First-principles data

| crystal | space group | case | method | remark | result |
|---|---|---|---|---|---|
| amorphous InGaZnO_x (In/Ga/Zn molar ratio 1/3/2) | - | O atom (bonded to 3 Ga; 2.72 Å from the defect) at an O vacancy holding two H (charge 0; as two H on metals; the missing O was bonded to 2 Ga and 1 Zn; nearest metals Ga at 1.7 Å, Zn at 2.0 Å, Ga at 2.0 Å, Ga at 3.1 Å and In at 3.4 Å) | r2SCAN meta-GGA | not checked against measurements; a learned potential made the glass; with the core hole its sign may differ | initial-state chemical shift of the O 1s binding energy from its mean in the defect-free film 0.17 eV; O 1s BE shift (initial state only, same atom, defective minus pristine) -0.19 eV |
| Si2H6 adsorbed on Si(100)-(2×1), with one OH and one H on each dimer, and every OH on the same side of the row | - | coverage 0.85 per nm², reacted: split into SiH3 (on Si) and SiOH4 (with OH from the surface, unbound), 1 Si-Si bond opened | HSE06-D3//r2SCAN+rVV10 | not checked against measurements; other products may be lower | reactive adsorption energy relative to the gas-phase molecule (negative = exothermic) -1.02 eV |
| low-density non-crystalline InGaZnO₄ (mass density 5.24 g/cm³) | - | In atom (neighbours O at 2.05, 2.09, 2.10 and 2.16 Å; H at 1.97 Å; nearest metal Ga at 2.94 Å; 1.97 Å from the defect) at an O vacancy holding one H (charge 0; as H on metal; the missing O was bonded to 1 Ga and 2 Zn; nearest metals Ga at 1.7 Å, Zn at 1.8 Å, Zn at 1.8 Å, In at 3.1 Å and Zn at 3.5 Å) | HSE06 on r2SCAN geometries | not checked against measurements; a learned potential made the glass; it may ionize in a larger cell; this method's Ga and In couplings were 30 to 70% too small in two measured radicals; the isotropic part lacks core polarization; this form is never the stable one in HSE06 | A_iso(¹¹⁵In) 462 MHz; principal value of A(¹¹⁵In) with the smallest magnitude 438 MHz; ¹¹⁵In hyperfine coupling tensor principal component (intermediate in magnitude) 440 MHz; ¹¹⁵In A-tensor principal value (largest by absolute value) 507 MHz |
| gas-phase oxidative addition Rh(C2H4)2(acac) + SiH4 → RhH(C2H4)2(SiH3)(acac) | - | acac: acetylacetonate | transition-state theory with Eckart tunneling on ωB97M-V//ωB97X-D3(BJ) | this method missed its lab check on rates; may be far slower at low pressure | log10(k∞/cm³ molecule⁻¹ s⁻¹) at 100 °C -17.7; log10(k∞/cm³ molecule⁻¹ s⁻¹) at 200 °C -16.8; log10(k∞/cm³ molecule⁻¹ s⁻¹) at 300 °C -16.2; log10(k∞/cm³ molecule⁻¹ s⁻¹) at 400 °C -15.7 |
| isolated slab with 8 metal-atom layers built from bulk ferroelectric Pca21 HfO₂ in the (101) orientation | - | spontaneous polarization along c, positive termination takes up 2 OH⁻ and negative termination 2 H⁺, both per 36 Å² | LDA on r2SCAN+rVV10 geometries | not checked against measurements; sensitive to the arrangement of H | electron potential energy in vacuum outside the positive polar surface minus that outside the negative one 0.00 eV |
| unimolecular decomposition SiCl₃(NSi₂H₆)⁻ → Cl + SiCl₂(NSi₂H₆)⁻ in vacuum | - | - | ωB97M-V//ωB97X-D3(BJ) | not checked against measurements | dissociation energy D_0 2.60 eV |
| bare Ru(0001) | - | reaction AlMe3 → AlMe2* + Me* (AlMe3 = trimethylaluminium) at a full inhibitor layer of (dimethylamino)trimethylsilane (bound by SiMe3(NMe2) → SiC5H14N* + ½ H2; 1.9 per nm²), 1.57 nm² cell | optB88-vdW//r2SCAN+rVV10 | not checked against measurements; from a constrained structure, not a true saddle; other bonds change too; the inhibitors move aside, over an unknown barrier; the top may be a constrained point on the way into the layer | transition-state level, with the zero of energy at the separated reactants -0.49 eV |
| cyclo[CH₂CH₂CH₂CHCH]* -> cyclo[CH₂CH₂CHCHCH]* + H* on Al-terminated RuAl(100) | - | - | optB88-vdW//rev-vdW-DF2 | the same calculation in rev-vdW-DF2 missed its lab check | activation barrier relative to the adsorbed reactant 0.90 eV; apparent activation barrier, referenced to the gas-phase reactant -0.24 eV |
| clean W(110) surface | - | reaction [C4H7O]* + Mo(NtBu)2(NMe2)2 → NMe2* + [C4H7O]Mo(NtBu)2(NMe2)* (Mo(NtBu)2(NMe2)2 = bis(tert-butylimido)bis(dimethylamido)molybdenum) at a full inhibitor layer of butanal (bound by butanal → C4H7O* + ½ H2; 4.0 per nm²), less one molecule per cell,, simulation cell cross-section 1.48 nm² | optB88-vdW//r2SCAN+rVV10 | not checked against measurements; an unconfirmed saddle; its electronic state is in doubt | transition-state level, with the zero of energy at the separated reactants 0.95 eV; energy barrier with respect to the adsorbed state 2.22 eV |
| borophosphosilicate glass with three B and two P to 14 Si (modelled as Si28B6P4O75) | - | reaction Si-O + H2O → Si-OH + H-O of one molecule with one Si-O bond, at one 1.61 Å bond picked as typical, with the attacked Si bonded to 4 O, and the leaving O to 2 Si at an angle of 144° to the bond | r2SCAN+rVV10 | this method missed its lab check on reaction energies; the glass is a bond-switching model | net reaction energy E_rxn (reference: molecule in vacuum and empty glass matrix, negative values favorable) 0.45 eV |
| alpha-Al2O3 | R-3c | Ge on Al's site next to interstitial H, charge +1, spin 1/2, about C1 symmetry, nucleus: Ge with 5 O at 1.82 to 2.14 Å, part of the defect and with the most spin | DD-PBE0 on HSE06 geometries | this charge is never the stable one | nuclear quadrupole coupling constant CQ of ⁷³Ge 31.7 MHz; Voronoi spin population of the atom 0.421 electrons |
| wurtzite Al₀.₆₇Sc₀.₃₃N co-doped with Si on 4.17% of cation sites and C on 4.17% of anion sites | - | stress-free, Al₃₀Sc₁₆Si₂C₂N₄₆ SQS supercell, one configuration | DFT-LDA | - | longitudinal bulk acoustic wave velocity along the c axis, open circuit 8.65 km/s |
| cubic Laves phase SrPd2 | Fd-3m | r2SCAN structure | DFT (PBEsol) | - | areal ballistic conductance for transport normal to the (001) plane 0.314 ×10¹⁵ S/m²; areal ballistic conductance for transport normal to the (110) plane 0.313 ×10¹⁵ S/m²; areal ballistic conductance for transport normal to the (111) plane 0.316 ×10¹⁵ S/m² |
| rutile titania | P4₂/mnm | Hᵢ–Hᵢ, spin-1/2 center with charge +1 and roughly C1 symmetry | r2SCAN on HSE06 geometries | this charge is never the stable one | net spin magnetization summed over all H sites 0.00 electrons; net spin magnetization summed over all O sites 0.01 electrons; net spin magnetization summed over all Ti sites 0.99 electrons |
| the gas-phase dissociative electron attachment e⁻ + TiCpF → TiF + Cp⁻ | - | - | B2GP-PLYP-D3(BJ)//ωB97X-D3(BJ) | not checked against measurements | thermochemical reaction threshold ΔE(0 K) 2.69 eV |
| peroxide center from intrinsic hole trapping in amorphous In₂O₃ (q = +2) | - | charge +2, as a peroxide ion, with O bonded to In at 2.15 Å, In at 2.30 Å, and O bonded to In at 2.15 Å, In at 2.20 Å | r2SCAN meta-GGA | a learned potential made the glass | bond distance R_O–O 1.470 angstrom; maximum harmonic wavenumber ν̃_max of the defect atoms, host held fixed 888 cm^-1; mean QTAIM charge of those O atoms -0.69 e |
| Y-substituted wurtzite AlN (16.7% of all cation sites) with neighboring c-plane cation layers filled one by one | - | stress: 0, cell: Al₄₀Y₈N₄₈, polarization reversal path: lowest found without constraints, formula units switched: 48 | r2SCAN+rVV10 | not checked against measurements | ferroelectric switching barrier 53.3 meV per formula unit |
| trigonal silicon dioxide (SiO₂) | P3₁21 | alpha-quartz form, [2-1-13] tensile test, cell otherwise relaxed | r2SCAN meta-GGA | the indices depend on the axes' setting, which may be turned 180° about c from the usual one | elastic strain energy per atom under a tensile strain of 17.5% 145.6 meV per atom; elastic strain energy per atom under a tensile strain of 20% 198.5 meV per atom; elastic strain energy per atom under a tensile strain of 22.5% 259.3 meV per atom; elastic strain energy per atom under a tensile strain of 25% 327.3 meV per atom; elastic strain energy per atom under a tensile strain of 27.5% 401.5 meV per atom; elastic strain energy per atom under a tensile strain of 30% 480.8 meV per atom |
| S-site Ga in free-standing GaS single layer | - | - | rev-vdW-DF2 | such values missed their lab check | transition level ε(0/−) measured from the VBM 1.36 eV; transition level ε(0/−) measured down from the CBM 1.07 eV; ε(0/-1) − E_vac -5.09 eV; transition level ε(−/2−) measured from the VBM 3.21 eV; transition level ε(−/2−) measured down from the CBM -0.78 eV; ε(-1/-2) − E_vac -3.24 eV |
| transition state in the aqueous cleavage of the Ge-H bond of Ge(SiH3)2(OH)-H (a cluster model of SiGe) by water | - | 3 further explicit waters, in pure water, direct path with no adduct; at this point: Ge-O forms, Ge-H breaks and 2 H transfers | B3LYP-D4/C-PCM | - | d(Ge–H) for the bond to the leaving group 2.192 angstrom; magnitude of the imaginary vibrational frequency 1355 cm^-1; interatomic distance r(Ge-O) for the developing bond 1.923 angstrom; attack angle relative to the bond to the leaving group 82 degrees |
| amorphous InGaZnO_x (In/Ga/Zn molar ratio 2/2/1) | - | 14 Zn atoms, melt-quench model no. 8, without defects | r2SCAN meta-GGA | such values missed their lab check; a learned potential made the glass | mean absolute ⁶⁷Zn quadrupolar coupling constant C_Q over all sites 21.7 MHz; mean abs(C_Q) of ⁶⁷Zn (11 sites, Zn–O CN = 4) 21.3 MHz; mean abs(C_Q) of ⁶⁷Zn (3 sites, Zn–O CN = 5) 23.0 MHz |
| an extra K atom in amorphous Al2O3 | - | charge +1, mean over cells | r2SCAN meta-GGA | a learned potential made the glass | Q_Bader(K) at the saddle point of the migration path 0.78 e; net spin moment at the migration saddle point 0 Bohr magnetons; nearest-neighbour distance of K at the migration saddle point 2.30 angstrom; host strain energy at the saddle point of the hop 3.52 eV |
| Cl atom elimination from WClBr upon gas-phase electron capture to leave the WBr⁻ anion | - | - | PBE0-D3(BJ)//ωB97X-D3(BJ) | not checked against measurements; a ground state's spin is unsure | thermochemical reaction threshold ΔE(0 K) 3.08 eV |
| hydroxylated (0001) surface of wurtzite ZnO with 5.6 bridging OH groups per nm² | - | O atom (bonded to H and C, and to Zn of the surface; accepting an H bond from O, donating an H bond to O) of intact adsorbed EtOH, adsorbed at a surface density of 0.92 × 10¹⁴ per cm² | HSE06 ΔSCF on r2SCAN+rVV10 geometries | not checked against measurements; the slab has an unscreened polarization field; at best metastable, as a reacted form is lower; a bond of the surface opens | core-level O 1s binding-energy shift (relative to O bonded to H and C in gaseous EtOH) -3.26 eV |